Simulation summary

compound  system  functional  remark  result
Cl2 on the Si(100)-(2×1):H surface, one H on every dimer atom  0.85 intact molecules per nm²  RPBE-D3//r2SCAN+rVV10  not checked against measurements; at best metastable, as a reacted form is lower in r2SCAN+rVV10  adsorption energy E_ads (negative = exothermic) -0.24 eV
interstitial H near the interface of nitrided SiO2 on 4H-SiC(11-20)  3.8 Å into the amorphous SiO2 from interface 2, bonded to 1 N at charge +1, bonded to 1 Si at charge -1  HISS  one site in one model; its depth differs with its charge; the same calculation in HSE06 missed its lab check  effective correlation energy U_eff at charge state 0 -2.73 eV
gas-phase reaction SiFCl3 → SiFCl2 + Cl  -  a collision-limit estimate on CCSD(T)//PBE0-D3(BJ)  not checked against measurements  maximum possible log10 k∞ at 200 °C, k∞ in s⁻¹ -33.6; maximum possible log10 k∞ at 300 °C, k∞ in s⁻¹ -24.7; maximum possible log10 k∞ at 400 °C, k∞ in s⁻¹ -18.4
gas-phase dissociative electron attachment e⁻ + MgH(iPr) → MgH⁻ + iPr  -  B2GP-PLYP-D3(BJ)//ωB97X-D3(BJ)  not checked against measurements  E_th (thermochemical, 0 K) 1.42 eV
chlorine-terminated Si(001)-2×1 surface  reaction PH3(g) + Cl* → PH2* + HCl(g) (exchange with a surface group; the two bonds swap partners) at a surface Ge atom next to Ge, 2.36 nm² supercell  ωB97M-V//r2SCAN+rVV10  not checked against measurements  adsorption energy before reaction, E(adsorbed) − E(separated) -0.15 eV; energy change on going from the separated reactants to the separated products 0.14 eV; energy of reaction from isolated reactants to adsorbed products, before any product desorbs 0.39 eV
a-InGaZnO4 at a low density of 5.53 g/cm³  O atom (neighbours Ga at 1.81 Å (which has 4 O), Ga at 1.83 Å (4 O), In at 2.18 Å (6 O)), defect-free, melt-quenched sample 5  DFT (r2SCAN)  not checked against measurements; a learned potential made the glass  initial-state O 1s core-level binding energy shift relative to the O average in the defect-free film -0.31 eV
amorphous In-Ga-O with In:Ga = 1:5  interstitial H (charge 0; as H on metal; nearest metals Ga at 2.1 Å, Ga at 2.1 Å, Ga at 2.6 Å, Ga at 3.0 Å and Ga at 3.1 Å)  DFT (r2SCAN)  not checked against measurements; a learned potential made the glass; this form is never the stable one in HSE06  RMS field spread σ_B of the whole In, Ga and H EPR hyperfine pattern about its center of gravity 22.8 mT; standard deviation σ of the entire In, Ga and H hyperfine pattern in ESR after removing the nucleus with the largest contribution 7.9 mT; effective fraction of the ~180-atom cell over which the spin is delocalised (participation ratio) 0.022
zb-Al0.75Sc0.25N with 6.25% of the cations replaced by Be and 2.08% of the N sites left vacant for charge compensation  fully relaxed Al33Sc12Be3N47 supercell, one special quasi-random structure  DFT (r2SCAN)  not checked against measurements  unit-cell parameter a 4.471 angstrom
the reaction MoF6* + Si* → MoF5* + SiF* on Si-terminated tetragonal MoSi2(112)  -  harmonic transition-state theory on rev-vdW-DF2  this method missed its lab check on barriers; the surface itself rearranges; a lower path, on which other bonds change too, may exist; only an estimate, as no saddle converged  lg(k_f/s⁻¹) at 200 °C, site-normalised, unit coverages -14.4; lg(k_f/s⁻¹) at 300 °C, site-normalised, unit coverages -9.9; lg(k_f/s⁻¹) at 400 °C, site-normalised, unit coverages -6.7; lg(k_rev/s⁻¹) at 300 °C, site-normalised, unit coverages -13.6
clean Ru(0001) surface  reaction RuO4 → RuO3* + O* at a full inhibitor layer of iodoethane (bound by EtI → C2H4* + I* + ½ H2; 2.5 per nm²), less one molecule per cell,, surface cell area 1.57 nm²  r2SCAN+rVV10  -  shorter forming-or-breaking Ru-O distance at the TS 2.05 angstrom; longer of the two reacting Ru-O distances at the TS 2.50 angstrom
reaction Ti(CH3CH(CH3)O)2(NH)* + H* → Ti(CH3CH(CH3)O)(NH)* + CH3CH(CH3)OH* on N/Ti-terminated TiN(100)  -  optB88-vdW//rev-vdW-DF2  this method puts whole depositions too far uphill  ΔE of reaction with adsorbates at infinite separation 1.50 eV
polar orthorhombic (Pca21) Hf0.5Zr0.5O2 with Dy on 6.25% of the cation sites and compensating vacancies on 1.56% of the O sites  stress-free, one quasi-random Hf15Zr15Dy2O63 cell, single domain, axis 1 the long one and 3 along the polarization as counted from fluorite  r2SCAN+rVV10  not checked against measurements  piezoelectric charge coefficient (d33) -2.5 pm/V; piezoelectric charge coefficient (d31) -1.6 pm/V; piezoelectric charge coefficient (d32) -2.7 pm/V; piezoelectric charge coefficient (d15) -2.3 pm/V; piezoelectric charge coefficient (d24) 7.5 pm/V; effective d33,f of a film clamped by its substrate, along c -3.93 pm/V
acetylacetone (enol) adsorbed on fluorinated anatase TiO2(101), with 5.2 terminal F and 5.2 bridging F per nm²  coverage 0.86 per nm², intact  HSE06-D3//r2SCAN+rVV10  not checked against measurements; a bond of the surface opens  adsorption energy E_ads (negative = exothermic) -0.58 eV
TaCl3(NH2)⁺ + Cl + 2e⁻ channel in electron ionization of gaseous TaCl4(NH2)  -  r2SCAN-D4//ωB97X-D3(BJ)  not checked against measurements  E_th (thermochemical, 0 K) 10.64 eV
the gas-phase reaction Zn(OEt)2 + H2O → Zn(OH)(OEt) + EtOH  -  ωB97M-V//PBE0-D3(BJ)  not checked against measurements  298 K reaction enthalpy -2.8 kJ/mol; reaction Gibbs energy, Δ_rG, at T = 298 K and p = 1 bar -11 kJ/mol; reaction Gibbs energy, Δ_rG, at T = 500 K and p = 1 bar -19 kJ/mol; reaction Gibbs energy, Δ_rG, at T = 700 K and p = 1 bar -27 kJ/mol
the gas-phase dissociative ionization e⁻ + NF2Br → NF2 + Br⁺ + 2 e⁻  -  ωB97M-V//ωB97X-D3(BJ)  not checked against measurements  E_th (thermochemical, 0 K) 12.65 eV
an interstitial N2 molecule in amorphous In-Ga oxide (In:Ga = 2:1)  at a site beside a void where it rests at charge 0 as an N2 molecule, with N bonded to no metal, and N bonded to In at 2.35 Å, Fermi level at the conduction band minimum, against N2 gas  HISS  a learned potential made the glass; not checked against measurements; without dispersion; one site in one model  defect formation energy E^f[X^q] for q = 0 1.22 eV
interstitial H at the coincidence interface of Si-terminated CoSi2(111) with Ru(0001)  most stable site, one solute atom per 0.86 nm², matched at 7:13 surface cells, rotated by 5.2°, Ru strained by 2% and 2%  DFT (r2SCAN)  an idealized interface, with no sites tried inside the Ru  smallest H-Ru spacing around the H solute 1.86 angstrom; H solute charge from Bader analysis -0.22 e; atomic volume of the H solute (Voronoi) 7.9 Å³
neutral Pd atom interacting with a second neutral Pd atom in vacuum  in the lowest electronic state located  scalar-relativistic r2SCAN  -  energy spacing of the two most stable electronic configurations identified at an interatomic distance of 1 Å 0.45 eV; energy spacing of the two most stable electronic configurations identified at an interatomic distance of 1.1 Å 0.68 eV; energy spacing of the two most stable electronic configurations identified at an interatomic distance of 1.2 Å 0.66 eV; energy spacing of the two most stable electronic configurations identified at an interatomic distance of 1.3 Å 0.51 eV; energy spacing of the two most stable electronic configurations identified at an interatomic distance of 1.4 Å 0.02 eV; energy spacing of the two most stable electronic configurations identified at an interatomic distance of 1.5 Å 0.24 eV
monoclinic hafnium oxide  H_i-H_i, total magnetic moment 0 μB for q = 0 and 1 μB for q = -1  HISS  one charge is never the lowest (negative U)  generalised configuration coordinate offset ΔQ between the 0 and -1 charge states 2.31 amu^½ Å; maximum atomic displacement between charge states 0 and -1 0.92 angstrom
O vacancy near the interface of orthorhombic HfO2(100) on amorphous SiO2  0.7 Å into the orthorhombic HfO2 from interface 1, total charge 0, reaction: among the atoms of the O vacancy + H2, a step that breaks O-Si and forms Hf-O and Hf-H  HISS  one path at one site in one model; a more direct path may be much lower; the start was held apart, and is no minimum; a doubtful saddle; no saddle lies above both ends; not checked against measurements  forward energy barrier 0.00 eV
V_Al on the Al/Ru-terminated (110) surface of CsCl-type RuAl  surface reconstruction not considered  RPBE  the same calculation in r2SCAN missed its lab check on pure metals' adatoms; its lowest form is Ru vacancy plus Ru on Al's site; uses lower magnetic states in which it wasn't relaxed  E_m (∥ [001]) 1.39 eV; activation energy Q for [001] diffusion, formation plus migration, at exact stoichiometry and 300 °C 2.82 eV; relative saddle energy (path ∥ [001], unreconstructed defect taken as zero) 0.78 eV; diffusion barrier E_m perpendicular to [001] 1.39 eV; effective diffusion barrier across [001], formation energy plus migration barrier, stoichiometric crystal at 300 °C 2.83 eV; saddle-point energy E_sp for jumps transverse to [001], measured from the unreconstructed defect 0.78 eV
bond-breaking step that turns adsorbed CH3NH into adsorbed CH3N plus hydrogen adatom on Si/Ti-terminated Ti5Si3(0001)  -  optB88-vdW//rev-vdW-DF2  not checked against measurements; the program warned about an electronic state  ΔE of reaction with adsorbates at infinite separation -1.88 eV
formation of surface-bound Al(N(CH3)2)I and N(CH3)2 species from adsorbed Al(N(CH3)2)2I on the (111) face of Al3Sc terminated by aluminum and scandium  -  RPBE//rev-vdW-DF2  -  reaction barrier measured from the adsorbed reactant 0.72 eV; TS energy vs. gas-phase reactant 0.14 eV